A nanosheet of TiCrCl6 was studied in HSEsol (remark: doubtful: the cell and its end members may not have kept one structure), where its energy of mixing from CrCl3 and TiCl3 as such sheets equals 2.580 meV/atom.